Simulation summary

Crystal, System, Theory, Remark, Result
"P-doped silica glass (PSG, atomic P/Si = 1/8, Si₃₂P₄O₇₄ supercell)", "reaction Si-O + HBr → Si-Br + H-O of one molecule with one Si-O bond, breaking one 1.63 Å bond, chosen for its low saddle-point energy, between an attacked Si with 4 O ligands and a leaving O linking 2 Si at an angle of 127°", PBE0-D3(BJ) on r2SCAN+rVV10 geometries, the glass is a bond-switching model, "calculated E_LUMO − E_HOMO at Γ for the starting cell without the molecule 7.93 eV; calculated E_g(Γ) of the cell in the reactant complex 6.87 eV; calculated E_g (Γ point, TS) 6.21 eV; calculated E_g(Γ) of the product cell 7.19 eV"
amorphous SiCN:H dielectric whose H atomic fraction is 39% (represented by Si₃₆N₂₂C₂₈H₅₄), "reaction Si-CH3 + CH3OH → Si-OCH3 + CH4 of one molecule with one Si-CH3 bond, local environment of one bond selected as typical: 1.87 Å long, 1 H and 3 C on the attacked Si, 3 H and 1 Si on the outgoing C, whose other bonds lie at 105°, 113° and 114° to it", PBE0-D3(BJ) on r2SCAN+rVV10 geometries, the glass is a bond-switching model, "calculated E_LUMO − E_HOMO at Γ for the starting cell without the molecule 5.46 eV; calculated E_g(Γ) of the cell in the reactant complex 5.50 eV; calculated E_g (Γ point, TS) 5.46 eV; calculated E_g(Γ) of the product cell 5.46 eV"
"amorphous SiOCN (hydrogen content 11 at.%, cell composition Si₄₀O₄₀N₁₈C₁₀H₁₄)", "reaction Si-N + HF → Si-F + H-N of one molecule with one Si-N bond, one reaction site chosen for a low transition state: 1.73 Å bond, attacked Si with 2 O, 1 N and 1 C nearest neighbors, leaving N 3-fold coordinated by Si at 107° and 135° to the bond", PBE0-D3(BJ) on r2SCAN+rVV10 geometries, the glass is a bond-switching model, calculated E_LUMO − E_HOMO at Γ for the starting cell without the molecule 6.67 eV; calculated E_g(Γ) of the cell in the reactant complex 6.70 eV
TiSi₂O₆ in non-crystalline form, "reaction Ti-O + H2O → Ti-OH + H-O of one molecule with one Ti-O bond, local environment of one typical 1.79 Å bond: 4 O around the attacked Ti, 1 Si and 1 Ti on the leaving O, whose remaining bond makes 165° with that bond", PBE0-D3(BJ) on r2SCAN+rVV10 geometries, a learned potential made the glass; the attacked bond doesn't fully break, "calculated E_g (Γ point, TS) 5.83 eV; calculated E_g(Γ) of the product cell 5.75 eV"
In₂O₃ in non-crystalline form, "reaction In-O + HF → In-F + H-O of one molecule with one In-O bond, single site chosen for a low-energy product: bond length 2.05 Å, In under attack bound to 5 O, departing O bound to 3 In with angles of 100° and 141° to that bond", PBE0-D3(BJ) on r2SCAN+rVV10 geometries, a learned potential made the glass; the molecule falls apart with no barrier; the attacked bond doesn't fully break, calculated E_g(Γ) of the product cell 2.78 eV
Al₂O₃ in non-crystalline form, "reaction Al-O + H2 → Al-H + H-O of one molecule with one Al-O bond, attack at the Al of one AlO5 unit, 1.83 Å bond taken as typical, leaving O shared by 3 Al at 98° and 107° to this bond", PBE0-D3(BJ) on r2SCAN+rVV10 geometries, a learned potential made the glass, "calculated E_LUMO − E_HOMO at Γ for the starting cell without the molecule 6.29 eV; calculated E_g(Γ) of the cell in the reactant complex 6.36 eV; calculated E_g (Γ point, TS) 5.64 eV; calculated E_g(Γ) of the product cell 6.37 eV"
Si₄O₅N₂ in non-crystalline form, "reaction Si-N + NH3 → Si-NH2 + H-N of one molecule with one Si-N bond, one representative scissile bond of 1.76 Å making angles of 111° and 119° at N, first shells: 3 O and 1 N around the attacked Si, 3 Si around the leaving N", PBE0-D3(BJ) on r2SCAN+rVV10 geometries, a learned potential made the glass, calculated E_LUMO − E_HOMO at Γ for the starting cell without the molecule 5.80 eV; calculated E_g(Γ) of the cell in the reactant complex 5.85 eV; calculated E_g(Γ) of the product cell 5.73 eV
HfAl₂O₅ in non-crystalline form, "reaction Al-O + HF → Al-F + H-O of one molecule with one Al-O bond, attack at the Al of one AlO4 unit, 1.74 Å bond taken as typical, leaving O shared by 3 Al at 111° and 133° to this bond", r2SCAN+rVV10, a learned potential made the glass; the molecule splits at another bond first; the attacked bond doesn't fully break, calculated E_g(Γ) of the product cell 4.40 eV
organosilicate glass (SiCOH) with CH2 as a quarter of its bridges (modelled as Si32C16O48H32), "reaction Si-O + HCl → Si-Cl + H-O of one molecule with one Si-O bond, at one 1.62 Å bond picked as typical, with the attacked Si bonded to 4 O, and the leaving O to 2 Si at an angle of 144° to the bond", PBE0-D3(BJ) on r2SCAN+rVV10 geometries, the glass is a bond-switching model, calculated E_LUMO − E_HOMO at Γ for the starting cell without the molecule 7.01 eV; calculated E_g(Γ) of the cell in the reactant complex 7.04 eV
AlN in non-crystalline form, "reaction Al-N + HBr → Al-Br + H-N of one molecule with one Al-N bond, single 1.86 Å bond chosen for low E_TS, 4 N around the attacked Al and 4 Al around the leaving N, whose other bonds make 86°, 107° and 162° with this one", PBE0-D3(BJ) on r2SCAN+rVV10 geometries, a learned potential made the glass; the molecule falls apart with no barrier; the attacked bond doesn't fully break, calculated E_g(Γ) of the product cell 4.28 eV
Si₂N₂O in non-crystalline form, "reaction Si-O + HCl → Si-Cl + H-O of one molecule with one Si-O bond, scissile bond of 1.63 Å chosen to give a low-energy transition structure, attacked Si center bearing 3 O and 1 N, departing O 2-fold coordinated by Si with a bond angle of 122°", PBE0-D3(BJ) on r2SCAN+rVV10 geometries, a learned potential made the glass, calculated E_LUMO − E_HOMO at Γ for the starting cell without the molecule 5.91 eV; calculated E_g(Γ) of the cell in the reactant complex 5.94 eV
Al₃O₃N in non-crystalline form, "reaction Al-O + H2O → Al-OH + H-O of one molecule with one Al-O bond, at one 1.77 Å bond picked for a low product, with the attacked Al bonded to 3 O and 1 N, and the leaving O to 3 Al at angles of 92° and 134° to the bond", r2SCAN+rVV10, a learned potential made the glass, calculated E_LUMO − E_HOMO at Γ for the starting cell without the molecule 3.76 eV
amorphous MgSiO3, "reaction Si-O + HF → Si-F + H-O of one molecule with one Si-O bond, at one 1.62 Å bond picked for a low product, with the attacked Si bonded to 4 O, and the leaving O to 1 Si and 2 Mg at angles of 91° and 170° to the bond", PBE0-D3(BJ) on r2SCAN+rVV10 geometries, a learned potential made the glass; the molecule splits at another bond first, calculated E_g(Γ) of the product cell 6.39 eV
HfO₂ in non-crystalline form, "reaction Hf-O + HF → Hf-F + H-O of one molecule with one Hf-O bond, at one representative 2.25 Å Hf–O bond, attacked Hf coordinated by 7 O, leaving O by 4 Hf at 94°, 102° and 125° to that bond", PBE0-D3(BJ) on r2SCAN+rVV10 geometries, a learned potential made the glass, calculated E_LUMO − E_HOMO at Γ for the starting cell without the molecule 6.44 eV
densified non-crystalline SiO₂, "reaction Si-O + HF → Si-F + H-O of one molecule with one Si-O bond, site selected as typical, Si–O distance 1.62 Å, first shell of 4 O for the attacked Si and 2 Si for the leaving O, Si–O–Si = 139°", PBE0-D3(BJ) on r2SCAN+rVV10 geometries, the glass is a bond-switching model, calculated E_LUMO − E_HOMO at Γ for the starting cell without the molecule 8.25 eV; calculated E_g(Γ) of the cell in the reactant complex 8.23 eV
Si₃₀B₈O₇₂ glass (a borosilicate with cation ratio B:Si = 4:15), "reaction Si-O + H2O → Si-OH + H-O of one molecule with one Si-O bond, site selected as typical, Si–O distance 1.62 Å, first shell of 4 O for the attacked Si and 2 Si for the leaving O, Si–O–Si = 136°", PBE0-D3(BJ) on r2SCAN+rVV10 geometries, the glass is a bond-switching model; the highest of 2 saddles, "calculated E_g (Γ point, TS) 8.11 eV"
amorphous SiCN:H dielectric whose H atomic fraction is 21% (represented by Si₄₆N₃₂C₂₆H₂₈), "reaction Si-H + HF → Si-F + H2 of one molecule with one Si-H bond, at one 1.49 Å Si–H bond selected for a low transition-state energy, attacked Si coordinated by 1 H, 1 N and 2 C, leaving H by 1 Si", PBE0-D3(BJ) on r2SCAN+rVV10 geometries, the glass is a bond-switching model; this glass's gap and easiest reactions may be those of defects; the highest of 2 saddles; a higher saddle may lie on the way, "calculated E_g (Γ point, TS) 4.91 eV"
amorphous CaMgSi2O6, "reaction Ca-O + H2O → Ca-OH + H-O of one molecule with one Ca-O bond, at one 2.24 Å bond picked for a low transition state, with the attacked Ca bonded to 5 O, and the leaving O to 1 Si, 1 Mg and 1 Ca at angles of 99° and 107° to the bond", PBE0-D3(BJ) on r2SCAN+rVV10 geometries, a learned potential made the glass; the attacked bond doesn't fully break, "calculated E_g (Γ point, TS) 6.70 eV; calculated E_g(Γ) of the product cell 6.66 eV"
Zr₂Al₂O₇ in non-crystalline form, "reaction Al-O + HF → Al-F + H-O of one molecule with one Al-O bond, at one 1.84 Å bond of the attacked AlO5 unit, selected for low transition-state energy, the leaving O bound to 2 Al and 1 Zr at 99° and 106° from the bond", PBE0-D3(BJ) on r2SCAN+rVV10 geometries, a learned potential made the glass; the molecule falls apart with no barrier; the attacked bond doesn't fully break, calculated E_g(Γ) of the product cell 6.35 eV
"amorphous SiBCN (hydrogen content 8 at.%, cell composition Si₂₈B₂₄N₅₄C₈H₁₀)", "reaction Si-C + HF → Si-F + H-C of one molecule with one Si-C bond, for one 1.98 Å Si–C bond selected for low transition-state energy, attacked Si coordinated by 3 N and 1 C, leaving C by 1 B and 3 Si, at 97°, 102° and 136° to the breaking bond", PBE0-D3(BJ) on r2SCAN+rVV10 geometries, the glass is a bond-switching model; this glass's gap and easiest reactions may be those of defects, calculated E_LUMO − E_HOMO at Γ for the starting cell without the molecule 3.82 eV
Hf₂Si₂O₅N₂ in non-crystalline form, "reaction Si-N + HF → Si-F + H-N of one molecule with one Si-N bond, one representative scissile bond of 1.7 Å making angles of 122° and 123° at N, first shells: 2 O and 2 N around the attacked Si, 3 Si around the leaving N", PBE0-D3(BJ) on r2SCAN+rVV10 geometries, a learned potential made the glass, calculated E_LUMO − E_HOMO at Γ for the starting cell without the molecule 4.85 eV; calculated E_g(Γ) of the cell in the reactant complex 4.83 eV
Ta₂O₅ in non-crystalline form, "reaction Ta-O + HF → Ta-F + H-O of one molecule with one Ta-O bond, site selected as typical, Ta–O distance 1.84 Å, first shell of 6 O for the attacked Ta and 2 Ta for the leaving O, Ta–O–Ta = 145°", PBE0-D3(BJ) on r2SCAN+rVV10 geometries, a learned potential made the glass; the attacked bond doesn't fully break, calculated E_g(Γ) of the product cell 5.36 eV
Si₄₄N₆₂H₂₆ model of a-SiN:H with 20% hydrogen content, "reaction Si-N + HF → Si-F + H-N of one molecule with one Si-N bond, attack at the Si of one SiN4 unit, 1.8 Å bond taken as typical, leaving N shared by 3 Si at 113° and 140° to this bond", PBE0-D3(BJ) on r2SCAN+rVV10 geometries, the glass is a bond-switching model; the attacked bond doesn't fully break, calculated E_g(Γ) of the product cell 5.96 eV
GeO₂ in non-crystalline form, "reaction Ge-O + H2 → Ge-H + H-O of one molecule with one Ge-O bond, breaking one 1.77 Å bond picked so that both TS and product lie low in energy, where the target Ge has 4 bonds to O and the outgoing O has 2 to Ge meeting at 114°", PBE0-D3(BJ) on r2SCAN+rVV10 geometries, a learned potential made the glass, calculated E_LUMO − E_HOMO at Γ for the starting cell without the molecule 5.71 eV; calculated E_g(Γ) of the cell in the reactant complex 5.74 eV